First-principles data

We ran r2SCAN + T-matrix on a W-for-In substitution in bixbyite indium oxide (space group Ia3̄) (C2 site of the In sublattice, net charge +3) (remark: not checked against measurements; the defect's scattering is probably a little low; a charged defect's resonance can depend on the cell's size) and found that its lowest phonon resonance frequency (sharp or broad resonance) in the scattering phase shifts is 2.9 THz.
We ran PBEsol (partly with r2SCAN force constants) + T-matrix on a La-for-Si substitution in 4H-silicon carbide (space group P6₃mc) (4H, Si(k) site, q = -1) (remark: not checked against measurements; the defect's scattering is probably a little low; a charged defect's resonance can depend on the cell's size; from a small supercell, whose images affect the defect strongly) and found that its lowest phonon resonance frequency (sharp or broad resonance) in the scattering phase shifts is 2.7 THz.